With transition-state theory on r2SCAN+rVV10, we obtain for a single Mg adatom at an A step (with a square microfacet) of Al(111) (remark: this method missed its lab check on barriers) a hop frequency per pathway along the bottom of the step at 25 °C of 4.7e+08 s⁻¹, a hop frequency per pathway along the bottom of the step at 100 °C of 2.9e+09 s⁻¹, a hop frequency per pathway along the bottom of the step at 250 °C of 2.4e+10 s⁻¹ and a hop frequency per pathway along the bottom of the step at 400 °C of 7.6e+10 s⁻¹.

Calculations on one adsorbed palladium atom at a step with a triangular microfacet (B type) on the (111) surface of silver with transition-state theory on PBEsol with r2SCAN+rVV10's prefactor (remark: the same calculation in r2SCAN+rVV10 missed its lab check on barriers) yield a hop frequency per pathway along the bottom of the step at 25 °C of 58000 s⁻¹, a hop frequency per pathway along the bottom of the step at 100 °C of 1.9e+06 s⁻¹, a hop frequency per pathway along the bottom of the step at 250 °C of 1e+08 s⁻¹ and a hop frequency per pathway along the bottom of the step at 400 °C of 9e+08 s⁻¹.

Calculations on a single Hf adatom at a B step (with a triangular microfacet) of Pd(111) with transition-state theory on RPBE with PBEsol's prefactor (remark: the same calculation in r2SCAN+rVV10 missed its lab check on barriers; the adatom is metastable, as it's lower once it enters or rearranges the surface; the slab's magnetism may be an artefact) yield a hop frequency per pathway along the bottom of the step at 25 °C of 1.4e+07 s⁻¹, a hop frequency per pathway along the bottom of the step at 100 °C of 1.4e+08 s⁻¹, a hop frequency per pathway along the bottom of the step at 250 °C of 2.1e+09 s⁻¹ and a hop frequency per pathway along the bottom of the step at 400 °C of 9.1e+09 s⁻¹.

Calculations on a single adatom of Pd at a step of type A (square microfacet) on Hf(0001) with transition-state theory on RPBE with PBEsol's prefactor (remark: the same calculation in r2SCAN+rVV10 missed its lab check on barriers; the slab's magnetism may be an artefact) yield a hop frequency per pathway along the bottom of the step at 25 °C of 46000 s⁻¹, a hop frequency per pathway along the bottom of the step at 100 °C of 1.7e+06 s⁻¹, a hop frequency per pathway along the bottom of the step at 250 °C of 1e+08 s⁻¹ and a hop frequency per pathway along the bottom of the step at 400 °C of 9.9e+08 s⁻¹.

Calculations on one adsorbed platinum atom at a step with a triangular microfacet (B type) on the (111) surface of gold with transition-state theory on RPBE with r2SCAN+rVV10's prefactor (remark: the same calculation in r2SCAN+rVV10 missed its lab check on barriers; the adatom is metastable, as it's lower once it enters or rearranges the surface) yield a hop frequency per pathway along the bottom of the step at 25 °C of 5200 s⁻¹, a hop frequency per pathway along the bottom of the step at 100 °C of 270000 s⁻¹, a hop frequency per pathway along the bottom of the step at 250 °C of 2.5e+07 s⁻¹ and a hop frequency per pathway along the bottom of the step at 400 °C of 3.1e+08 s⁻¹.

With transition-state theory on PBEsol with r2SCAN+rVV10's prefactor, we obtain for a Cr monomer at a close-packed step on Cu(100) (remark: the same calculation in r2SCAN+rVV10 missed its lab check on barriers) a hop frequency per pathway along the bottom of the step at 25 °C of 5.2e+07 s⁻¹, a hop frequency per pathway along the bottom of the step at 100 °C of 4.7e+08 s⁻¹, a hop frequency per pathway along the bottom of the step at 250 °C of 5.8e+09 s⁻¹ and a hop frequency per pathway along the bottom of the step at 400 °C of 2.3e+10 s⁻¹.

Calculations on a Mo monomer at a close-packed step on Nb(110) with transition-state theory on PBEsol (remark: the same calculation in r2SCAN+rVV10 missed its lab check on barriers; the adatom is metastable, as it's lower once it enters or rearranges the surface) yield a hop frequency per pathway along the bottom of the step at 25 °C of 400000 s⁻¹, a hop frequency per pathway along the bottom of the step at 100 °C of 8.9e+06 s⁻¹, a hop frequency per pathway along the bottom of the step at 250 °C of 3e+08 s⁻¹ and a hop frequency per pathway along the bottom of the step at 400 °C of 2.1e+09 s⁻¹.

With transition-state theory on RPBE with PBEsol's prefactor, we obtain for a single adatom of Fe at a step of type A (square microfacet) on Ru(0001) (remark: the same calculation in r2SCAN+rVV10 missed its lab check on barriers) a hop frequency per pathway along the bottom of the step at 25 °C of 81 s⁻¹, a hop frequency per pathway along the bottom of the step at 100 °C of 13000 s⁻¹, a hop frequency per pathway along the bottom of the step at 250 °C of 3.9e+06 s⁻¹ and a hop frequency per pathway along the bottom of the step at 400 °C of 9.6e+07 s⁻¹.